Relaxed structures from a DFT study of Li on Zr's site in HfZrO4 (P21)

They can include metastable forms and reference structures, such as a clean host or a free molecule. Learned potentials proposed many of the starting structures, and made any amorphous part.

A periodic cell (Hf16LiO64Zr15, charge -2, net moment 1 μB), relaxed in DD-RSH-CAM with forces of up to 0.13 eV/Å left:
96
Lattice="-0.0046 0 10.5321 10.0993 0 5.2652 -0.0023 10.1551 5.266" pbc="T T T"
O 2.22 0.532 1.886
Li 1.223 2.261 2.468
O 2.776 3.282 3.348
O 5.212 1.286 3.828
O 0.18 6.393 3.82
O 0.142 1.262 3.918
O 0.022 3.934 4.186
O 7.872 0.756 4.523
O 2.858 5.781 4.521
O 2.879 0.725 4.56
Hf 3.895 2.493 5.134
Hf 1.155 0.053 5.401
Hf 1.156 5.086 5.422
O 2.2 3.286 5.897
O 2.168 8.267 5.939
O 7.2 3.24 5.97
O 9.86 1.205 6.435
O 4.88 6.323 6.437
O 4.875 1.249 6.458
O 4.878 3.788 6.73
O 7.235 0.73 7.183
O 2.189 0.767 7.164
O 2.185 5.796 7.18
O 7.244 5.803 7.179
Zr 1.186 7.604 7.73
Zr 6.252 7.59 7.736
Zr 1.175 2.547 7.755
Zr 6.237 2.509 7.752
Zr 8.968 5.032 8.047
Zr 8.98 0.064 8.063
Zr 3.85 5.072 8.078
Zr 3.846 10.13 8.06
O 2.871 3.27 8.578
O 7.87 3.286 8.618
O 2.877 8.307 8.606
O 7.904 8.379 8.61
O 5.199 1.246 9.082
O 0.158 1.3 9.111
O 5.206 6.339 9.08
O 0.132 6.359 9.079
O 0.205 3.812 9.323
O 0.19 8.886 9.327
O 5.202 3.806 9.385
O 5.226 8.872 9.361
O 2.818 0.765 9.795
O 7.85 0.773 9.793
O 2.825 5.843 9.796
O 7.862 5.884 9.801
Hf 8.941 2.533 10.342
Hf 8.928 7.617 10.347
Hf 3.834 2.527 10.381
Hf 3.845 7.599 10.36
Hf 6.254 5.066 10.698
Hf 6.246 10.137 10.704
Hf 1.169 0.005 10.752
Hf 1.187 5.009 10.764
O 2.295 3.389 11.233
O 2.209 8.412 11.243
O 7.262 8.372 11.25
O 7.273 3.314 11.272
O 4.876 1.269 11.716
O 4.886 6.338 11.705
O 9.909 6.346 11.711
O 9.909 1.304 11.764
O 4.902 3.799 12.033
O 9.967 3.821 12.01
O 4.894 8.877 11.988
O 9.932 8.862 11.971
O 7.234 0.748 12.437
O 2.22 5.902 12.436
O 7.245 5.832 12.452
Zr 6.256 2.533 13.021
Zr 6.263 7.63 13.008
Zr 1.164 7.664 12.976
Zr 8.912 0.029 13.343
Zr 3.872 5.128 13.292
Zr 8.921 5.075 13.334
Zr 3.84 10.145 13.329
O 7.9 3.308 13.913
O 2.859 8.359 13.883
O 7.91 8.378 13.889
O 5.209 6.355 14.339
O 5.174 3.814 14.628
O 0.157 8.92 14.591
O 5.209 8.882 14.621
O 7.877 5.843 15.084
Hf 3.861 7.587 15.627
Hf 8.926 7.616 15.617
Hf 8.96 2.555 15.688
Hf 6.24 5.036 15.981
Hf 6.222 10.144 15.963
O 7.254 8.366 16.515
O 9.956 6.406 16.999
O 9.787 3.89 17.106
O 4.879 8.857 17.235
O 9.918 8.934 17.206

A periodic cell (Hf16LiO64Zr15, charge -3), relaxed in DD-RSH-CAM:
96
Lattice="-0.0046 0 10.5321 10.0993 0 5.2652 -0.0023 10.1551 5.266" pbc="T T T"
O 2.222 0.543 1.884
Li 1.383 2.293 2.548
O 2.91 3.3 3.412
O 5.221 1.269 3.83
O 0.169 6.387 3.809
O 0.143 1.253 3.926
O 0.007 3.934 4.191
O 7.868 0.756 4.53
O 2.831 5.823 4.55
O 2.867 0.718 4.562
Hf 3.835 2.533 5.054
Hf 1.145 0.047 5.41
Hf 1.158 5.06 5.422
O 2.171 8.281 5.944
O 2.182 3.282 5.992
O 7.213 3.256 5.976
O 9.855 1.198 6.437
O 4.876 6.341 6.434
O 4.865 1.258 6.46
O 4.872 3.813 6.704
O 2.172 0.747 7.177
O 7.232 0.739 7.18
O 2.179 5.799 7.186
O 7.239 5.809 7.174
Zr 6.218 2.52 7.725
Zr 1.191 7.604 7.725
Zr 6.243 7.594 7.733
Zr 1.181 2.55 7.759
Zr 8.957 5.028 8.041
Zr 3.848 0.008 8.058
Zr 8.975 0.06 8.061
Zr 3.847 5.071 8.066
Zr 3.847 10.139 8.058
O 2.882 3.268 8.595
O 7.863 3.276 8.613
O 2.872 8.315 8.6
O 7.901 8.377 8.604
O 0.159 1.293 9.126
O 5.209 1.253 9.09
O 5.2 6.338 9.061
O 0.133 6.356 9.078
O 0.214 3.809 9.326
O 0.183 8.883 9.327
O 5.209 3.811 9.362
O 5.223 8.867 9.361
O 2.822 0.783 9.802
O 7.859 0.755 9.797
O 2.823 5.851 9.791
O 7.858 5.886 9.797
Hf 8.938 2.528 10.343
Hf 8.916 7.612 10.349
Hf 3.848 2.545 10.389
Hf 3.85 7.594 10.363
Hf 6.246 5.065 10.697
Hf 6.225 10.149 10.707
Hf 1.17 0.011 10.756
Hf 1.182 5.025 10.762
O 2.321 3.428 11.235
O 2.199 8.401 11.234
O 7.253 8.373 11.244
O 7.282 3.307 11.271
O 4.881 1.272 11.717
O 9.916 6.338 11.702
O 4.915 6.354 11.663
O 9.903 1.301 11.772
O 4.942 3.806 11.992
O 9.951 3.816 12.015
O 4.881 8.881 11.987
O 9.931 8.859 11.974
O 7.235 0.739 12.435
O 7.257 5.825 12.446
O 2.204 5.9 12.44
Zr 6.259 2.536 13.023
Zr 6.231 7.598 13.003
Zr 1.163 7.658 12.977
Zr 3.776 4.965 13.331
Zr 8.922 5.067 13.33
Zr 8.911 0.032 13.354
O 7.926 3.289 13.905
O 2.844 8.385 13.88
O 7.897 8.366 13.879
O 5.185 6.33 14.334
O 5.262 3.794 14.619
O 0.149 8.914 14.6
O 5.208 8.879 14.612
O 7.877 5.841 15.078
Hf 3.853 7.582 15.603
Hf 8.916 7.618 15.606
Hf 8.964 2.553 15.696
Hf 6.227 5.053 15.967
Hf 6.217 10.144 15.959
O 7.246 8.361 16.508
O 9.941 6.412 16.989
O 9.791 3.899 17.1
O 4.882 8.87 17.232
O 9.913 8.933 17.211

A periodic cell (Hf16LiO64Zr15, atomic moments summing to 0.9 μB), relaxed in r2SCAN with forces of up to 0.37 eV/Å left:
96
Lattice="-0.0046 0 10.5321 10.0993 0 5.2652 -0.0023 10.1551 5.266" pbc="T T T"
O 2.059 0.003 1.975
Li 0.755 2.595 2.575
O 0.165 1.283 3.941
O 5.292 1.254 3.935
O 0.203 6.409 3.853
O 0.087 3.914 4.158
O 2.847 0.81 4.474
O 2.835 5.795 4.486
O 7.939 0.71 4.586
Hf 3.933 2.425 5.253
Hf 1.144 0.088 5.404
Hf 1.158 5.109 5.422
O 7.172 3.207 5.928
O 2.228 3.294 5.873
O 2.2 8.339 5.922
O 4.864 6.288 6.436
O 4.88 1.214 6.533
O 9.947 1.289 6.472
O 4.857 3.76 6.729
O 7.24 0.698 7.204
O 2.211 0.786 7.152
O 7.194 5.727 7.167
O 2.179 5.821 7.172
Zr 6.268 7.548 7.745
Zr 1.191 7.693 7.732
Zr 6.271 2.527 7.77
Zr 1.187 2.578 7.751
Zr 8.999 0.078 8.073
Zr 3.843 5.095 8.095
Zr 8.972 5.069 8.069
Zr 3.951 10.072 8.134
O 7.956 3.233 8.591
O 2.959 8.19 8.625
O 7.936 8.343 8.594
O 2.872 3.269 8.712
O 0.169 1.323 9.119
O 5.228 6.322 9.133
O 0.182 6.38 9.142
O 5.223 1.239 9.171
O 0.236 3.825 9.346
O 5.284 3.785 9.344
O 0.222 8.906 9.313
O 5.228 8.873 9.381
O 7.874 0.738 9.844
O 2.831 5.792 9.846
O 7.889 5.857 9.802
O 2.803 0.802 9.885
Hf 3.964 2.514 10.368
Hf 8.959 2.547 10.359
Hf 3.842 7.583 10.399
Hf 8.93 7.627 10.353
Hf 1.085 0.037 10.671
Hf 1.083 5.148 10.738
Hf 6.265 5.067 10.699
Hf 6.281 10.124 10.735
O 7.231 8.316 11.222
O 2.219 8.464 11.227
O 7.286 3.281 11.258
O 2.37 3.43 11.433
O 4.868 6.32 11.728
O 9.906 6.373 11.737
O 4.803 1.232 11.797
O 9.902 1.319 11.782
O 4.945 3.8 11.93
O 9.858 8.884 11.888
O 9.96 3.834 11.992
O 4.883 8.864 12.003
O 7.232 5.789 12.448
O 2.164 5.964 12.377
O 7.18 0.725 12.472
O 2.552 3.325 12.897
Zr 6.238 2.545 13.028
Zr 6.269 7.612 13.019
Zr 1.153 7.705 12.972
Zr 3.82 5.119 13.2
Zr 8.9 0.046 13.331
Zr 8.931 5.106 13.339
Zr 3.847 10.129 13.369
O 7.894 3.304 13.931
O 2.871 8.347 13.911
O 7.953 8.354 13.871
O 5.241 6.303 14.368
O 4.955 3.76 14.587
O 0.179 8.937 14.568
O 5.239 8.856 14.638
O 7.879 5.837 15.104
Hf 3.92 7.544 15.605
Hf 8.913 7.659 15.606
Hf 8.965 2.575 15.688
Hf 6.211 5.017 15.953
Hf 6.234 10.127 15.993
O 7.253 8.353 16.509
O 9.886 6.439 17.016
O 9.819 3.907 17.102
O 4.887 8.819 17.229
O 9.904 8.96 17.16
